Simulation summary

Compound	Symmetry	System	expt.	Functional	Remark	Result
monoclinic In5Al	C2/m	keeping the In5Sn lattice	-	HSE12s	-	density of states within about 0.2 eV of the Fermi level 0.455 states/eV per atom
rhombohedral PdPtCl6	R-3	-	-	PBEsol+SOC	-	density of states within about 0.2 eV of the Fermi level 0.923 states/eV per atom
orthorhombic LaCo2B2	Fddd	-	-	HSE12s	-	density of states within about 0.2 eV of the Fermi level 0.353 states/eV per atom
WPt2Ni	I4/mmm	on the lattice of TaPt2Ni	-	TPSS	-	density of states within about 0.2 eV of the Fermi level 0.736 states/eV per atom; mean Fermi velocity 3.267 10⁵ m/s; largest spin moment on one atom 0.000 μB
rhombohedral Ti3C2	R3m	-	-	optB88-vdW	-	density of states within about 0.2 eV of the Fermi level 0.640 states/eV per atom
Mg4RhCu	I422	+4.5% shear strain between [110] and [001]	-	DFT (LDA)	-	density of states within about 0.2 eV of the Fermi level 0.257 states/eV per atom
tetragonal Mo3Ru	P4/mmm	keeping the Ta3Ru lattice	-	AM05	-	density of states within about 0.2 eV of the Fermi level 1.282 states/eV per atom; mean Fermi velocity 3.099 10⁵ m/s
2Ha-tantalum(IV) selenide	-	[1-100]–[0001] shear strain: +3.38%	-	r²SCAN+D3(BJ)	-	density of states within about 0.2 eV of the Fermi level 0.781 states/eV per atom; energy relative to the unstrained cell 0.692 meV/atom; shear stress 0.282 GPa
EuAg2GaGe	I4mm	-	-	DFT-r2SCAN	-	density of states within about 0.2 eV of the Fermi level 1.120 states/eV per atom; spin polarisation near the Fermi level 67.56 %; shear modulus (Hill average) 32.00 GPa; Young's modulus (Hill average) 83.66 GPa; elastic constant C11 120.6 GPa; elastic constant C12 26.33 GPa
tetragonal PdNiSi	P4/nmm	-	-	r²SCAN+rVV10	-	density of states within about 0.2 eV of the Fermi level 0.130 states/eV per atom
tetragonal TiVCo2As2	P-4m2	-	-	DFT-PBEsol	-	density of states within about 0.2 eV of the Fermi level 0.724 states/eV per atom; spin polarisation near the Fermi level 76.87 %; shear modulus (Hill average) 85.27 GPa; Young's modulus (Hill average) 221.4 GPa; elastic constant C11 298.9 GPa; elastic constant C12 119.6 GPa
cubic ZrZnCuIn	F-43m	-	-	rev-vdW-DF2	-	density of states within about 0.2 eV of the Fermi level 0.373 states/eV per atom; mean Fermi velocity 4.422 10⁵ m/s
cubic Cu3SbS4	P-43m	-	-	DFT (LDA)	-	density of states within about 0.2 eV of the Fermi level 0.252 states/eV per atom
tetragonal MoGaSb	I4mm	keeping the MoAlSb lattice	-	r²SCAN+D3(BJ)+SOC	-	density of states within about 0.2 eV of the Fermi level 0.117 states/eV per atom
cubic PtAuAl2	Fm-3m	keeping the PtPdAl2 lattice	-	MS2	-	density of states within about 0.2 eV of the Fermi level 0.224 states/eV per atom; mean Fermi velocity 11.99 10⁵ m/s
AlZr3Ti2	P4/mmm	-	-	WC	-	density of states within about 0.2 eV of the Fermi level 1.329 states/eV per atom
orthorhombic TiNb2Sb	Ama2	-	-	N12-SX	-	density of states within about 0.2 eV of the Fermi level 0.769 states/eV per atom
orthorhombic Ti3MoSi2	Fmm2	-	-	rVV10	-	density of states within about 0.2 eV of the Fermi level 0.792 states/eV per atom
tetragonal WFe2Ni	P4/mmm	under 2.5 GPa	-	LDA (VWN)	-	density of states within about 0.2 eV of the Fermi level 0.928 states/eV per atom; mean Fermi velocity 2.470 10⁵ m/s; spin polarisation near the Fermi level -22.45 %; largest spin moment on one atom 0.917 μB
TaV2N	C2/m	-	-	mBEEF	-	density of states within about 0.2 eV of the Fermi level 0.512 states/eV per atom; mean Fermi velocity 3.365 10⁵ m/s
Sn3Ge4C	P3m1	at 6 GPa	-	r²SCAN+D3(BJ)	-	density of states within about 0.2 eV of the Fermi level 0.136 states/eV per atom
trigonal CSi3	P3m1	-	-	DFT-HSE06	-	density of states within about 0.2 eV of the Fermi level 0.125 states/eV per atom
rhombohedral FeCr2SnO6	R3	-	-	AM05	-	density of states within about 0.2 eV of the Fermi level 0.544 states/eV per atom; spin polarisation near the Fermi level 99.99 %; largest spin moment on one atom 3.549 μB
B2 CoFe	Pm-3m	-	ordered moment 2.9 μB (for Fe, ordered alloy, neutron diffraction and magnetometer)	DFT-r2SCAN	-	density of states within about 0.2 eV of the Fermi level 0.341 states/eV per atom; mean Fermi velocity 6.675 10⁵ m/s; spin polarisation near the Fermi level -24.78 %; largest spin moment on one atom 3.103 μB
tetragonal ZrTiV2Si2	P4mm	keeping the ZrTiTa2Si2 lattice	-	DFT-PBEsol	-	density of states within about 0.2 eV of the Fermi level 0.608 states/eV per atom
HfV4W	F-43m	on the lattice of TiV4W	-	DFT-r2SCAN	-	density of states within about 0.2 eV of the Fermi level 1.425 states/eV per atom
cubic TiOsCoGa	F-43m	keeping the TiFeCoGa lattice	-	DFT-r2SCAN	-	density of states within about 0.2 eV of the Fermi level 0.166 states/eV per atom; mean Fermi velocity 1.949 10⁵ m/s; largest spin moment on one atom 0.000 μB
TaAlRu3	Cmcm	-	-	rev-vdW-DF2	-	density of states within about 0.2 eV of the Fermi level 0.618 states/eV per atom
trigonal Ba2TiMnSe6	P-3m1	+2.25% (0001) biaxial strain	-	DFT (LDA)	not the ground state	density of states within about 0.2 eV of the Fermi level 0.324 states/eV per atom; spin polarisation near the Fermi level -2.90 %; largest spin moment on one atom 2.687 μB
PtCoO2	R-3m	+2.25% shear strain between [0001] and [11-20]	-	DFT-HSE06	-	density of states within about 0.2 eV of the Fermi level 0.063 states/eV per atom; energy relative to the unstrained cell 1.461 meV/atom; shear stress 2.047 GPa
tetragonal HfZrRu2Sb2	P-4m2	+1.2% uniaxial deformation along [110]	-	DFT-HSE06	-	density of states within about 0.2 eV of the Fermi level 1.013 states/eV per atom; energy relative to the unstrained cell 1.343 meV/atom; uniaxial stress, positive in tension 1.836 GPa
trigonal Ta2W3Mo4	P-3m1	-	-	WC	doubtful	density of states within about 0.2 eV of the Fermi level 0.422 states/eV per atom